Simulation summary

We ran r2SCAN meta-GGA on La<sub>Hf</sub>-C<sub>O</sub> in ordered Hf<sub>0.5</sub>Zr<sub>0.5</sub>O<sub>2</sub> [Pc] (polar orthorhombic phase, Hf and Zr in alternate (001) planes, charge -1, on the O site with 2 Hf at 2.12 to 2.24 Å and 2 Zr at 2.15 to 2.26 Å, atom: C with 1 O at 1.55 Å, 2 Zr at 2.12 to 2.36 Å, 1 Hf at 2.13 Å and 1 La at 2.47 Å, part of the defect) and found that its Bader charge of C (ground state) is -0.96 e.
We ran rev-vdW-DF2 on Ga at one N site 4.8 Å deep in the N-terminated ε-TaN(10-11) slab and found that its height of Ga above the clean surface's top atoms is -4.71 Å, its displacement of Ga from the lattice site is 0.18 Å, its distance from Ga to the nearest Ta is 2.30 Å, its Bader charge of Ga is -0.77 e and its largest displacement of a host atom is 0.35 Å.
When Zn- and Mo-codoped o-ZrO<sub>2</sub> (Pca2₁), Zn at 6.25% and Mo at 6.25% of the cation sublattice (zero pressure, one Zr<sub>28</sub>Zn<sub>2</sub>Mo<sub>2</sub>O<sub>64</sub> SQS) is calculated with r2SCAN meta-GGA, the mean static permittivity (at fixed strain) is 30.7, the static permittivity along the long axis a (at fixed strain) is 22.8, the static permittivity along b (at fixed strain) is 32.9 and the static permittivity along the polar axis c (at fixed strain) is 36.5.
We ran rev-vdW-DF2//r²SCAN+rVV10 on the reaction N-H* + SiH2(NEt2)2 → N-SiH2(NEt2)* + HNEt2 (first ligand exchange) on α-cristobalite SiO2(101) with 4.9 NH2 per nm² (1.63 nm² cell) (remark: r2SCAN+rVV10 missed its lab check on barriers; the surface is metastable, as it has a lower form) and found that its activation barrier (from the adsorbed state) is 1.35 eV, its transition-state energy (relative to the separated reactants) is 0.51 eV, its reverse barrier (from an intermediate) is 1.36 eV and its overall barrier (largest rise from any state to a later one, desorption included) is 1.35 eV.
We ran PBEsol on rescaled r²SCAN geometries on one fluorine atom captured by a single vacancy in gold (Au) [Fm-3m] (vacancy creation plus F insertion from a F<sub>2</sub> gas reservoir, F–Au coordination number 12) (remark: not checked against measurements) and found that its solution energy (without zero-point energy) is -0.65 eV.
When a Zn atom (bonded to 4 O at 1.92 to 2.00 Å) (the 3rd highest in coupling of 3 such) in indium zinc oxide (amorphous, 1 In per 5 Zn) (quenched structure 6, no defects) is calculated with r2SCAN meta-GGA (remark: such values missed their lab check; a learned potential made the glass), the quadrupole coupling C_Q of ⁶⁷Zn is -14.9 MHz and the field-gradient asymmetry η is 0.51.
We ran PBEsol at r²SCAN's lattice on F<sub>i</sub>-S<sub>C</sub> in 4H-silicon carbide [P6<sub>3</sub>mc] (4H polytype, charge +1, Cs symmetry, local vibrational mode: the only one found about its light atoms, mostly of atoms other than the defect's F, in a phonon gap) (remark: its lab check passed, but had no case like this; further local modes may be missing) and found that its harmonic wavenumber is 704 cm-1.
When an intermediate of the gas-phase ligand exchange Pt(CH2CHCH2)2 + GeH4 → PtH(CH2CHCH2) + GeH3CH2CHCH2 (singlet, whose only reacting bonds are the old Pt-C and the new Pt-H) is calculated with PW6B95-D3(BJ)//ωB97X-D3(BJ) (remark: not checked against measurements), the enthalpy at 298 K relative to the separated reactants is -3.2 kJ/mol.
When a B<sub>i</sub> center in Ta<sub>2</sub>AlC [P6<sub>3</sub>/mmc] (energetically preferred kick-out site, B on the C site with the C atom pushed off-lattice, B coordinated by 6 Ta, B<sub>2</sub>H<sub>6</sub> as B source, H<sub>2</sub> as by-product) is calculated with r2SCAN meta-GGA (remark: not checked against measurements; the lowest interstitial has a host atom off its site, which may take a high barrier to reach; in the undisturbed crystal it would dissolve less, bind to vacancies more strongly and perhaps move faster), the solution energy (without zero-point energy) is 1.06 eV and the solution energy (with zero-point energy) is 0.75 eV.
We ran r²SCAN+rVV10 on a Zn<sub>Al</sub> center in ordered AlSb<sub>0.75</sub>As<sub>0.25</sub> [P-43m] (chemically ordered alloy) and found that its distance from the Zn atom to its nearest neighbour, As (charge 0) is 2.45 Å and its displacement of the Zn atom from the lattice site (charge 0) is 0.10 Å.
When a periodically ordered alloy containing 1 Ir_Ti per 8 Ti lattice sites in titanium mononitride (TiN) [Fm-3m] (neutral Ti7IrN8 cell of symmetry Fm-3m, in tension along [100], other stresses relaxed) is calculated with r2SCAN meta-GGA, the transverse strain (along [010], at 27.5% tensile strain) is -4.2 %.
When the etch step (*Ge)(*GeH)2GeBr + HBr(g) → (*GeH)2GeBr2 + *GeH (HBr breaking the Ge-Ge back bond) on H-Ge(110) surface with each top Ge atom singly terminated (cell area 1.36 nm²) is calculated with rev-vdW-DF2//r²SCAN+rVV10 (remark: r2SCAN+rVV10 missed its lab check on barriers), the activation barrier (from the adsorbed state) is 1.70 eV, the transition-state energy (relative to the separated reactants) is 1.46 eV and the reverse barrier is 1.72 eV.
When a Si dangling bond (backed by two Si and one Ge) with added NH2 near the interface of HfO2/SiO2 on Si0.75Ge0.25(001) strained to Si (Si<sub>0.75</sub>Ge<sub>0.25</sub> side, 0.5 Å from interface 1, i.e. the upper (001) face of Si<sub>0.75</sub>Ge<sub>0.25</sub> meeting SiO<sub>2</sub>) is calculated with HISS (remark: one site in one model; the site was built around H, so may be tight; a lower structure may be missing; its depth differs with its charge; not checked against measurements), the binding energy (positive if bound) relative to a free NH2 radical (charge 0 before and after) is 3.95 eV, the binding energy (positive if bound) relative to a free NH2 radical (Fermi level at the VBM of Si0.75Ge0.25) is 3.95 eV, the binding energy (positive if bound) relative to a free NH2 radical (Fermi level at mid-gap of Si0.75Ge0.25) is 3.95 eV and the binding energy (positive if bound) relative to a free NH2 radical (Fermi level at the CBM of Si0.75Ge0.25) is 3.67 eV.
We ran HSE06-D3(BJ)//r²SCAN+rVV10 on the reaction Pb(OCH3)2* → Pb vacancy + Pb(OCH3)2(g) at a top Pb atom (originally bonded to 7 F) on β-PbF2(111) (1.35 nm² cell) (remark: not checked against measurements; may include a rearrangement of the surface; the vacancy's form may be peculiar to r2SCAN+rVV10) and found that its desorption energy of the etch product is 2.75 eV.
When N<sub>O</sub>-N<sub>O</sub> in cubic indium sesquioxide (charge +1, C2 symmetry, local vibrational mode: the only one, mainly a stretch of N-N) is calculated with r2SCAN meta-GGA (remark: its lab check passed, but had no case like this), the isotope shift of the harmonic wavenumber (¹⁵N in place of ¹⁴N at both of the defect's N) is -33.6 cm-1.
When the reaction Al(CH3CH(CH2)CH3)3F* + RuF4* → Al(CH3CH(CH2)CH3)2F* + Ru(CH3CH(CH2)CH3)F4* on Al/Ru-terminated RuAl(110) is calculated with r²SCAN+rVV10//rev-vdW-DF2 (remark: the same calculation in rev-vdW-DF2 missed its lab check; the energy of spin polarization is rev-vdW-DF2's; the barrier may be too low, as DFT didn't follow the whole path; the slab's lower magnetic state isn't used), the activation barrier from the separately adsorbed reactants is 0.81 eV.
We ran PBEsol on r²SCAN geometries on an extra Pt atom in amorphous TaB2 (relaxed from the largest voids, mean over sites) (remark: the same calculation in r2SCAN missed its lab check; a learned potential made the glass; some hops end in hardly any well; single hops understate the barrier to diffusion) and found that its barrier of the easiest single hop is 2.04 eV and its solution energy at the easiest hop's saddle (against bulk Pt) is 2.30 eV.
When atomic P on the Si-terminated Mo3Si(110) surface (1.5 P atoms/nm², most stable site) is calculated with rev-vdW-DF2 (remark: this method missed its lab check on pure metals), the adsorption energy (P taken from gaseous PH3 minus 3/2 H2, negative if exothermic) is -1.34 eV.
We ran B3LYP-D4/C-PCM on the second transition state in the aqueous cleavage of the Si-N bond of Si(OSiH3)(NH2)2-NHSiH3 (a cluster model of silicon oxynitride) by HF with HCl (3 further explicit waters, etchant at 1 mol/L, its parts already together, associative path; at this point: Si-O forms) and found that its Si-N distance (bond to the leaving group) is 1.737 Å, its magnitude of the imaginary frequency is 93 cm-1, its Si-O distance (forming bond) is 2.788 Å and its angle between the forming bond and the bond to the leaving group is 74 degrees.
We ran r2SCAN meta-GGA on an Au<sub>Zr</sub> center in monoclinic zirconium oxide (M<sub>tot</sub> = 0 μ_B at q = +1, M<sub>tot</sub> = 1 μ_B at q = 0) (remark: one charge is never the lowest (negative U); one vibration describes it poorly; from an extrapolated curve; such values missed their lab check) and found that its Huang Rhys factor (charge +1, from the geometry of charge 0) is 58.
We ran HSE06 hybrid DFT on C<sub>N</sub>-C<sub>N</sub> in h-boron nitride (at the measured lattice, charge -1, spin 1/2, about C2v symmetry, nucleus: B with 1 N at 1.47 Å and 2 C at 1.48 Å, 1.48 Å from the atom with the most spin) (remark: in a test radical the isotropic part was over 25% off the all-electron value) and found that its isotropic ¹¹B hyperfine coupling a is -22.3 MHz and its axial ¹¹B hyperfine coupling b (A∥ = a + 2b) is -3.62 MHz.
When an ordered monolayer of the carboxylic acid C19H38O2 (R-COOH → RCOO* + H*, R = octadecyl, H* on a surface anion) on adsorbate-free rutile-type GeO<sub>2</sub>(110) (coverage 4.2 molecules nm⁻², 3 per surface cell) is calculated with BEEF-vdW on rev-vdW-DF2 geometries (remark: not checked against measurements; sensitive to the slab's thickness), the reaction energy per molecule (from the uncoated surface and the gas, negative if favourable) is -2.32 eV.
When thermal ALD of MoSi2 by sequential Mo(CO)6, then Si2Cl6, then H2 exposures on Mo/Si-terminated tetragonal-phase MoSi2(110) (doses: 10 Pa for 2 s then 100 Pa for 10 s then 100 Pa for 10 s, with 5 s purges) is calculated with a mean-field microkinetic model on optB88-vdW//rev-vdW-DF2 (worse than guessing on published processes) (remark: this model missed its lab check; growth from the precursor alone may be false; the model has no sink for the precursor's carbon, so any that stays limits growth; some by-products' volatility is assumed; no growth of MoSi2, with solid SiO2 favoured; that may be false, as this functional puts deposition too far uphill), the net Mo growth per cycle (100 °C) is 0.00 atoms/nm², the net Si growth per cycle (100 °C) is 0.00 atoms/nm², the net Mo growth per cycle (200 °C) is 0.15 atoms/nm² and the net Si growth per cycle (200 °C) is 0.29 atoms/nm².
We ran HSE06 ΔSCF on r²SCAN+rVV10 geometries on a C atom (in C2H6N; bonded to 3 H and N; one of 2 alike) of reacted SiMe2(NMe2)2 (split into C4H12NSi (on Ga and O) and C2H6N (on Ga)) on clean β-Ga<sub>2</sub>O<sub>3</sub>(010) slab (adsorbed at a surface density of 0.73 × 10¹⁴ per cm²) (remark: its lab check passed, but had no case like this; the surface is metastable, as it has a lower form; other products may be lower) and found that its core-level C 1s binding energy (from the vacuum level of the adsorbate-free surface, calibrated to one measured line) is 291.28 eV.